Simulation summary

Compound & System & Functional & Remark & O 1s BE shift (initial state only) vs. mean O BE of the defect-free film [eV] & Initial-state contribution to the O 1s binding energy shift, referenced to the same atom with no defect present [eV] \\
\hline
amorphous InGaZnO4 of low density (4.75 g/cm³) & O atom (bonded to 1 In, 1 Ga and 1 Zn; 3.49 Å from the defect) at an O vacancy (charge +2; the missing O was bonded to 1 In, 1 Ga and 1 Zn; nearest metals Zn at 1.9 Å, In at 2.2 Å, Ga at 2.5 Å, Ga at 3.2 Å and Ga at 3.3 Å) & r²SCAN & not checked against measurements; a learned potential made the glass; without the cell's charged background, about 0.2 eV higher per unit of positive charge; with the core hole its sign may differ & 0.01 & -0.14 \\